Calculated properties

At the PBEsol + SOC level, Ca4Ir7Sb6 in Im-3m, no. 229 shows a superconducting pairing gap of 0.029 meV, a London penetration depth λL of 120 nm, a ξ of 1200 nm, an electronic specific heat coefficient γ including electron-phonon enhancement of 27 mJ/(K² mol of formula units), a density of states at the Fermi level for both spins of 0.49 per eV per atom and a plasma energy ħω_p of 1.9 eV. According to PBEsol + SOC, Pt3Sn4 in R-3m, no. 166 has a superconducting pairing gap of 0.064 meV, a London penetration depth λL of 42 nm, a ξ of 1900 nm, an electronic specific heat coefficient γ including electron-phonon enhancement of 8.4 mJ/(K² mol of formula units), a density of states at the Fermi level for both spins of 0.35 per eV per atom and a plasma energy ħω_p of 5.7 eV. According to DFT-r2SCAN, CaPd5As2 in Immm, no. 71 has a superconducting pairing gap of 0.91 meV, a relative spread of the superconducting gap of 44 %, a London penetration depth λL of 81 nm, a ξ of 38 nm, an electronic specific heat coefficient γ including electron-phonon enhancement of 27 mJ/(K² mol of formula units) and a density of states at the Fermi level for both spins of 0.76 per eV per atom. At the DFT-r2SCAN level, Sc5SiS4 in I4/m, no. 87 shows a superconducting pairing gap of 0.027 meV, a London penetration depth λL of 48 nm, a ξ of 3600 nm, an electronic specific heat coefficient γ including electron-phonon enhancement of 13 mJ/(K² mol of formula units), a density of states at the Fermi level for both spins of 0.41 per eV per atom and a plasma energy ħω_p of 4.8 eV.